With r2SCAN+rVV10, we obtain for KTlSe3 (Cmc21) an electron density of states mass of 0.53 m_e, an effective density of conduction states at 300 K of 9.6e+18 per cm³, a distance to the next conduction band of 0.94 eV, a hole mass of 0.80 m_e, a hole density of states mass of 2.7 m_e and an effective density of valence states at 300 K of 1.1e+20 per cm³.

Calculations on C11H12Cl2 (P-1) with r2SCAN+rVV10 yield an electron density of states mass of 4.1 m_e, an effective density of conduction states at 300 K of 2.1e+20 per cm³, a distance to the next conduction band of 0.09 eV, a hole mass of 2.9 m_e, a hole density of states mass of 3.9 m_e and an effective density of valence states at 300 K of 1.9e+20 per cm³.

Calculations on Li2MnSiO4(CO3) (P21/m) with r2SCAN+U yield an electron density of states mass of 26 m_e, an effective density of conduction states at 300 K of 3.4e+21 per cm³, a distance to the next conduction band of its spin of 0.01 eV, a hole mass of 3.9 m_e, a hole density of states mass of 6.3 m_e and an effective density of valence states at 300 K of 4e+20 per cm³.

With r²SCAN, we obtain for NASICON-type AgSn2(PO4)3 an electron density of states mass of 0.42 m_e, an effective density of conduction states at 300 K of 6.8e+18 per cm³, a distance to the next conduction band of 0.95 eV, a hole mass of 5.9 m_e, a hole density of states mass of 10 m_e and an effective density of valence states at 300 K of 8.4e+20 per cm³.

Calculations on SrAgIO6 (P312) with r²SCAN yield an electron density of states mass of 8.3 m_e, an effective density of conduction states at 300 K of 6e+20 per cm³, a distance to the next conduction band of its spin of 0.24 eV, a hole mass of 9.8 m_e, a hole density of states mass of 13 m_e and an effective density of valence states at 300 K of 1.2e+21 per cm³.

With r2SCAN+rVV10, we obtain for C15H10F3N5O2 (P-1) an electron density of states mass of 4.3 m_e, an effective density of conduction states at 300 K of 2.2e+20 per cm³, a distance to the next conduction band of 0.11 eV, a hole mass of 6.3 m_e, a hole density of states mass of 6.9 m_e and an effective density of valence states at 300 K of 4.5e+20 per cm³.

Calculations on Mn3Fe2V(PO4)6 (P1) with r2SCAN+U yield an electron density of states mass of 1.7 m_e, an effective density of conduction states at 300 K of 5.4e+19 per cm³, a distance to the next conduction band of its spin of 0.12 eV, a distance to the conduction bottom of the other spin of 1.29 eV, a hole density of states mass of 16 m_e and an effective density of valence states at 300 K of 1.6e+21 per cm³.

With r2SCAN+U, we obtain for β-BaVSi2O7 an electron density of states mass of 27 m_e, an effective density of conduction states at 300 K of 3.4e+21 per cm³, a distance to the next conduction band of its spin of 0.00 eV, a hole mass of 13 m_e, a hole density of states mass of 9.9 m_e and an effective density of valence states at 300 K of 7.8e+20 per cm³.

Calculations on Rb3LaCe2Se6 (C2/m) with r2SCAN+rVV10 yield an electron density of states mass of 22 m_e, an effective density of conduction states at 300 K of 2.7e+21 per cm³, a distance to the next conduction band of its spin of 0.00 eV, a hole density of states mass of 31 m_e, an effective density of valence states at 300 K of 4.3e+21 per cm³ and a distance to the next valence band of its spin of 1.54 eV.

Calculations on C7H6ClNO3S (P21/c) with r2SCAN+rVV10 yield an electron density of states mass of 6.2 m_e, an effective density of conduction states at 300 K of 3.9e+20 per cm³, a distance to the next conduction band of 0.00 eV, a hole mass of 6.3 m_e, a hole density of states mass of 6.6 m_e and an effective density of valence states at 300 K of 4.2e+20 per cm³.

With r2SCAN+U, we obtain for LiCuCrF6 (C2/c) an electron density of states mass of 6.6 m_e, an effective density of conduction states at 300 K of 4.3e+20 per cm³, a distance to the next conduction band of its spin of 0.06 eV, a distance to the conduction bottom of the other spin of 3.39 eV, a hole mass of 8.2 m_e and a hole density of states mass of 6.9 m_e.

With r2SCAN+rVV10, we obtain for In2GaAs3 (I-4m2) an electron density of states mass of 0.024 m_e, an effective density of conduction states at 300 K of 9.3e+16 per cm³, a distance to the next conduction band of 1.55 eV, a hole mass of 0.35 m_e, a hole density of states mass of 0.81 m_e and an effective density of valence states at 300 K of 1.8e+19 per cm³.